First-principles data

Calculations on the fourth transition state in the aqueous cleavage of the Si-N bond of Si(CH3)(NH2)2-NHSiH3 (a cluster model of SiCN) by HF with H3PO4 (3 further explicit waters, etchant at 1 mol/L, its parts already together, associative path; at this point: Si-N breaks) with B3LYP-D4/C-PCM yield a Si-N distance (bond to the leaving group) of 2.662 Å and a magnitude of the imaginary frequency of 97 cm-1.